Calculations on BiSbTe₃ (space group Immm) with DFT-PBE yield a ΔEf of -0.02 eV per atom.